- tetragonal Mg2ZnO3 (I4/mmm): optB88-vdW calculated smallest direct gap 3.269 eV